| Formula | Symmetry | System | Theory | Total magnetic moment per atom [μB per atom] |
|---|---|---|---|---|
| AlCo3 | Pm-3m | +3% biaxial strain in the (001) plane | LDA | 0.9 |
| rhombohedral ZnFeLa2O6 | R-3, no. 148 | - | GGA-PBEsol | 0.2 |